Simulation summary

We ran r2SCAN+rVV10 with HSE06 band edges on the Ru_Mg defect in ordered Mg0.5Zn0.5Se (P-4m2) (ordered phase of the alloy) (remark: less sure for a partly filled d or f shell; the host's gap may be too narrow) and found that its transition level above valence band (+2/+1) is 0.76 eV, its transition level below conduction band (+2/+1) is 2.18 eV, its transition level above valence band (+1/0) is 1.21 eV, its transition level below conduction band (+1/0) is 1.73 eV, its transition level above valence band (0/-1) is 2.30 eV and its transition level below conduction band (0/-1) is 0.65 eV.

We ran r²SCAN on a pair of substitutional manganese (replacing molybdenum) and interstitial nitrogen atoms in Mo (Im-3m) (108-site cell, d_pair = 1.85 Å, 4 host neighbors in common, CN(N–Mo) = 5) and found that its shortest N-Mo distance is 1.98 Å.

When a substrate-free Hf0.5Zr0.5O2 film 6 cation layers thick, cut parallel to the (-111) plane of the monoclinic P21/c crystal (alternating Hf and Zr planes, bare slab, 1 Mg replacing Hf plus 1 O vacancy per 44 Å² in-plane cell, dopants one cation layer below the surface) is calculated with one-shot HSE06 on r2SCAN+rVV10 orbitals and geometries (remark: not checked against measurements; includes a move of the O vacancy to the surface; the k-mesh can miss a band edge), the ionisation energy (face near the dopants) is 6.86 eV, the ionisation energy (far face) is 7.58 eV, the electron affinity (face near the dopants) is 1.80 eV, the electron affinity (far face) is 2.51 eV and the calculated band gap (counting any surface states) is 5.07 eV.

When a nearest-neighbor Mg_In–F_i pair in bixbyite In2O3 (Ia-3) (charge -1, spin 1/2, on the In site with 6 O at a mean 2.18 Å, about C1 symmetry, nucleus: Mg with 6 O at 2.01 to 2.20 Å, part of the defect, 2.01 Å from the atom with the most spin) is calculated with DD-PBE0 on HSE06 geometries (remark: a lower, rearranged state exists; the isotropic part lacks core polarization), the isotropic ²⁵Mg hyperfine coupling a is 3.29 MHz and the axial ²⁵Mg hyperfine coupling b (A∥ = a + 2b) is -0.36 MHz.

We ran r2SCAN on r2SCAN+rVV10 geometries on an N atom (in C2H6N; bonded to 2 C, and to Ti of the surface) of the adsorbed product of the step ZrCp(NMe2)3 → Zr(C5H5)(NMe2)2* + NMe2* on bare, unpassivated (100) TiN (coverage 0.86 × 10¹⁴ cm⁻²) (remark: the program warned about the relaxation's electronic state; the product may have lower forms) and found that its Bader charge of N (ground state) is -1.23 e.

When Si–N scission by 2 HF(aq) in the Si(CH3)(OH)2-NHSiH3 cluster representing SiCN (1 M pre-complexed etchant, +3 explicit H2O, associative route) is calculated with B3LYP-D4/C-PCM (remark: this method missed its lab check; ωB97M-V's Si-N barriers are far below those from measured etch rates), the Gibbs energy rise at 25 °C (between the two points that set ωB97M-V's barrier) is 39.6 kJ/mol.

We ran r²SCAN on an O atom (bonded to 1 Ga and 2 Zn at 1.85 to 1.91 Å) in amorphous In-Ga-Zn oxide (In:Ga:Zn = 1:1:4) (defect-free, quenched sample 6) (remark: such values missed their lab check; a learned potential made the glass) and found that its quadrupole coupling C_Q of ¹⁷O is 4.77 MHz and its field-gradient asymmetry η is 0.62.

When an In atom (neighbours O at 2.17, 2.24, 2.24, 2.24 and 2.31 Å; nearest metal Ga at 2.96 Å; 1.95 Å from the defect) with the most spin in its sphere at an O vacancy with one H 3.2 Å away (charge 0; as H on metal; the missing O was bonded to 4 In; the metals nearest to the vacant site are In at 1.9 Å, In at 2.0 Å, In at 2.4 Å, In at 3.8 Å and In at 3.8 Å) in amorphous In-Ga oxide (In:Ga = 3:1) is calculated with HSE06 on r2SCAN geometries (remark: not checked against measurements; a learned potential made the glass; it may ionize in a larger cell; this method's Ga and In couplings were 30 to 70% too small in two measured radicals; the isotropic part lacks core polarization; this form is never the stable one in HSE06), the isotropic ¹¹⁵In hyperfine coupling is 4467 MHz, the principal ¹¹⁵In hyperfine value (smallest in size) is 4397 MHz, the principal ¹¹⁵In hyperfine value (middle in size) is 4399 MHz and the principal ¹¹⁵In hyperfine value (largest in size) is 4604 MHz.